{"compound": "amorphous Ga-Zn oxide (Ga:Zn = 5:1)", "system": "Ga atom (bonded to 4 O at 1.81 to 1.90 Å) (the lower in coupling of 2 such), defect-free, quenched sample 7", "method": "r²SCAN", "remark": "such values missed their lab check; a learned potential made the glass", "quadrupole coupling C_Q of ⁷¹Ga [MHz]": -17.1, "field-gradient asymmetry η": 0.85}